Computed values

Within PET-OMAD-S (machine-learned potential), Cu5Zn4Sn (P4/mmm) (remark: without LO-TO splitting) is found to have a top optical phonon of 199 cm⁻¹.
Within DFT (PBEsol), orthorhombic Mg4La2PtLi (Amm2) (remark: without LO-TO splitting) is found to have a top optical phonon of 353 cm⁻¹.
Within DFT (PBEsol), AgIn3As2S2 (P-4m2) (remark: without LO-TO splitting) is found to have a top optical phonon of 284 cm⁻¹.
Within MACE-MPA-0 (machine-learned potential), Hg3Zn3S2Se4 (Cm) (remark: without LO-TO splitting) is found to have a top optical phonon of 270 cm⁻¹.
Within PET-OMat-S (machine-learned potential), trigonal ZnHgSSe (P3m1) (remark: without LO-TO splitting) is found to have a top optical phonon of 278 cm⁻¹.
Within MACE-MPA-0 (machine-learned potential), monoclinic Li2YAsO4 (P2/m) (remark: without LO-TO splitting) is found to have a top optical phonon of 497 cm⁻¹.
HfZrO4 (P-4m2) (+2.4% biaxial strain in the (001) plane) was studied in DFT (PBEsol) (remark: without LO-TO splitting), where its top optical phonon equals 638 cm⁻¹.
Within hybrid DFT (HSE06), tetragonal AuCu2Ag (P4/mmm) (remark: without LO-TO splitting) is found to have a top optical phonon of 191 cm⁻¹.
tetragonal Ta4V5 (I4/mmm) was studied in PET-OMAD-S (machine-learned potential) (remark: without LO-TO splitting), where its top optical phonon equals 251 cm⁻¹.
Within MACE-MPA-0 (machine-learned potential), monoclinic Ba2SnO2S2 (P2_1/m) (remark: without LO-TO splitting) is found to have a top optical phonon of 589 cm⁻¹.
cubic PuGa (Pm-3m) was studied in DFT (PBEsol) (remark: without LO-TO splitting), where its top optical phonon equals 153 cm⁻¹.
trigonal SrGaSiH (P3m1) (under biaxial strain of +2.4% in the (10-10) plane, other dimensions fixed) was studied in DFT (r2SCAN) (remark: without LO-TO splitting), where its top optical phonon equals 1138 cm⁻¹.